Calculated properties

Formula; Functional; Remark; Result
N(CH3)2 transfer from adsorbed AlH(N(CH3)2) to the Mo(110) surface (leaving adsorbed AlH); harmonic transition-state theory on rev-vdW-DF2; "this method missed its lab check on barriers; a bond is so stretched that an adsorbate may be little more than its pieces; the barrier may be far too high, as the path may not begin at the reactant's lowest pose"; "log10 k_fwd (s⁻¹) at 200 °C 6.9; log10 k_fwd (s⁻¹) at 300 °C 8.0; log10 k_fwd (s⁻¹) at 400 °C 8.7"
the reaction cyclo[CH(O)CHCHCHCHCH]* + O* → cyclo[CCH(O)CHCHCHCH]* + OH* on Ru(10-11); harmonic transition-state theory on rev-vdW-DF2; this method missed its lab check on barriers; "log10 of the forward rate constant in site⁻¹ s⁻¹ at 200 °C and unit coverages -2.7; log10 of the forward rate constant in site⁻¹ s⁻¹ at 300 °C and unit coverages 0.0; log10 of the forward rate constant in site⁻¹ s⁻¹ at 400 °C and unit coverages 2.0; log10 of the reverse rate constant in s⁻¹ at 300 °C, per site at unit coverages 5.4"